crystal  symmetry  method  V/N [Å^3/atom]
tetragonal Au1 Cu1 Ga2 La1  No. 119  vdW-DF-cx  19.6
trigonal Ge4 Pt1  No. 152  DFT (PBEsol)  17.8